Simulation summary

At the PBE level, a freestanding sheet of Bi2SeTe2 (biaxial in-plane strain ε = +1%) shows a mean distance to the nearest neighbour of 3.054 Å, a height between the outermost atoms of 7.357 Å, a shortest distance from Bi to its first shell of neighbours of 2.916 Å and a longest distance from Bi to its first shell of neighbours of 3.286 Å.

At the LDA level, tetragonal GeLi2S4Sr (space group I-42m, tetragonal) ((001) in-plane biaxial strain of +1.6%, no out-of-plane cell relaxation) shows a mean distance to the nearest neighbour of 2.384 Å, a shortest distance from Sr to its first shell of neighbours of 3.085 Å and a longest distance from Sr to its first shell of neighbours of 3.110 Å.

At the rev-vdW-DF2 level, monoclinic GeSb4SnTe8 (space group C2/m, monoclinic) ((100) in-plane biaxial strain of +2%, no out-of-plane cell relaxation) shows a mean distance to the nearest neighbour of 3.055 Å, a shortest distance from Sb to its first shell of neighbours of 3.026 Å and a longest distance from Sb to its first shell of neighbours of 3.289 Å.

At the PBEsol level, rhombohedral C2Ge3Si3Sn2 (space group R3m, rhombohedral) ((0001) in-plane biaxial strain of +2.4%, no out-of-plane cell relaxation) shows a mean distance to the nearest neighbour of 2.227 Å, a shortest distance from Sn to its first shell of neighbours of 2.186 Å and a longest distance from Sn to its first shell of neighbours of 2.318 Å.

According to PBE, orthorhombic GaIn2S3 (space group Immm, orthorhombic) ((001) in-plane biaxial strain of +1.5%, no out-of-plane cell relaxation) has a mean distance to the nearest neighbour of 2.752 Å, a shortest distance from S to its first shell of neighbours of 2.716 Å and a longest distance from S to its first shell of neighbours of 2.905 Å.

At the rev-vdW-DF2 level, orthorhombic GeS (under uniaxial strain of +2% in the [001] direction, other dimensions fixed) shows a mean distance to the nearest neighbour of 2.463 Å, a shortest distance from Ge to its first shell of neighbours of 2.463 Å and a longest distance from Ge to its first shell of neighbours of 2.467 Å.

According to LDA, 21R-CSi ((11-20) in-plane biaxial strain of +1.5%, no out-of-plane cell relaxation) has a mean distance to the nearest neighbour of 1.892 Å, a shortest distance from Si to its first shell of neighbours of 1.891 Å and a longest distance from Si to its first shell of neighbours of 1.912 Å.

According to PBEsol, GeBiGaSe4 (space group I-4m2) (on the lattice of GeBiSbSe4) has a mean distance to the nearest neighbour of 2.652 Å and a mean distance from the Ga site to its 6 nearest neighbours of 2.743 Å.

According to PBEsol, monoclinic Nb6C5 (space group C2/m) (+4.5% biaxial strain in the (010) plane, other dimensions held) has a mean distance to the nearest neighbour of 2.152 Å, a shortest distance from Nb to its first shell of neighbours of 2.126 Å and a longest distance from Nb to its first shell of neighbours of 2.387 Å.

At the PBE level, tetragonal BiCuOTe (space group P4/nmm, tetragonal) ((001) in-plane biaxial strain of +1%, no out-of-plane cell relaxation) shows a mean distance to the nearest neighbour of 2.532 Å, a shortest distance from Bi to its first shell of neighbours of 2.385 Å and a longest distance from Bi to its first shell of neighbours of 2.385 Å.

According to PBEsol, a freestanding sheet of HfNbS4 (εxx = +2.4%, other strain components zero, x ∥ shortest lattice vector) has a mean distance to the nearest neighbour of 2.483 Å, a height between the outermost atoms of 2.979 Å, a shortest distance from S to its first shell of neighbours of 2.467 Å and a longest distance from S to its first shell of neighbours of 2.523 Å.

At the PBEsol level, InCuTa2O6 (space group R32) (on the lattice of LiCuTa2O6) shows a mean distance to the nearest neighbour of 1.985 Å and a mean distance from the In site to its 3 nearest neighbours of 2.453 Å.

At the PBE+D3(BJ) level, orthorhombic MoS8V2W (space group Pmm2, orthorhombic) ((010) in-plane biaxial strain of +1.6%, no out-of-plane cell relaxation) shows a mean distance to the nearest neighbour of 2.366 Å, a shortest distance from V to its first shell of neighbours of 2.351 Å and a longest distance from V to its first shell of neighbours of 2.377 Å.

According to r2SCAN, rhombohedral LiO3Ta (space group R-3c, rhombohedral) ((0001) in-plane biaxial strain of +4.5%, no out-of-plane cell relaxation) has a mean distance to the nearest neighbour of 2.043 Å, a shortest distance from Ta to its first shell of neighbours of 2.012 Å and a longest distance from Ta to its first shell of neighbours of 2.012 Å.

According to PBE, spinel Cr2S4Zn (under uniaxial strain of -1.5% in the [001] direction, other dimensions fixed) has a mean distance to the nearest neighbour of 2.355 Å, a shortest distance from Cr to its first shell of neighbours of 2.392 Å and a longest distance from Cr to its first shell of neighbours of 2.401 Å.

At the PBE level, orthorhombic FeRhSc (space group Imma, orthorhombic) ((001) in-plane biaxial strain of +3%, no out-of-plane cell relaxation) shows a mean distance to the nearest neighbour of 2.661 Å, a shortest distance from Fe to its first shell of neighbours of 2.484 Å and a longest distance from Fe to its first shell of neighbours of 2.580 Å.

At the PBE+D3(BJ) level, tsumoite (BiTe) ([0001]–[1-100] shear strain: +3%) shows a mean distance to the nearest neighbour of 3.081 Å, a shortest distance from Bi to its first shell of neighbours of 3.050 Å and a longest distance from Bi to its first shell of neighbours of 3.260 Å.

According to PBE, orthorhombic Co2IrNi (space group Pmmm, orthorhombic) ([010]–[001] shear strain: +1.2%) (remark: not the ground state) has a mean distance to the nearest neighbour of 2.499 Å, a shortest distance from Ni to its first shell of neighbours of 2.523 Å and a longest distance from Ni to its first shell of neighbours of 2.584 Å.

According to PBEsol, orthorhombic PdSi2Ti (space group Pmc2_1, orthorhombic) (under uniaxial strain of -3.6% in the [001] direction, other dimensions fixed) has a mean distance to the nearest neighbour of 2.426 Å, a shortest distance from Ti to its first shell of neighbours of 2.433 Å and a longest distance from Ti to its first shell of neighbours of 2.761 Å.

At the PBEsol level, NaBiTiSnO6 (space group R3) (-3% uniaxial strain along [11-20], other dimensions held) shows a mean distance to the nearest neighbour of 2.026 Å, a shortest distance from Sn to its first shell of neighbours of 2.008 Å and a longest distance from Sn to its first shell of neighbours of 2.104 Å.

At the PBEsol level, a freestanding sheet of GeI2LaSc shows a mean distance to the nearest neighbour of 2.961 Å, a height between the outermost atoms of 7.062 Å, a lattice constant a of 4.192 Å and a mean distance from the Sc site to its 6 nearest neighbours of 2.900 Å.

At the PBE level, HfZrTi2N4 (space group R3m) (+3% biaxial strain in the (0001) plane, other dimensions held) shows a mean distance to the nearest neighbour of 2.235 Å, a shortest distance from Zr to its first shell of neighbours of 2.292 Å and a longest distance from Zr to its first shell of neighbours of 2.336 Å.

According to PBE, rhombohedral C5Si4Sn (space group R3m, rhombohedral) ((0001) in-plane biaxial strain of +4.5%, no out-of-plane cell relaxation) has a mean distance to the nearest neighbour of 1.935 Å, a shortest distance from C to its first shell of neighbours of 1.871 Å and a longest distance from C to its first shell of neighbours of 2.115 Å.

At the PBE level, a sheet of MoO2 shows a mean distance to the nearest neighbour of 2.041 Å, a height between the outermost atoms of 2.454 Å, a lattice constant a of 2.826 Å and a mean distance from the Mo site to its 6 nearest neighbours of 2.041 Å.